| crystal | space group | theory | remark | excess enthalpy over a mechanical mixture of P-3m1 Ti<sub>5</sub>Ru<sub>7</sub> and P-3m1 Ta<sub>5</sub>Ru<sub>7</sub> [meV atom⁻¹] |
|---|---|---|---|---|
| Ta2Ti3Ru7 | P3m1 | r2SCAN | doubtful: the cell and its end members may not have kept one structure | -8.154 |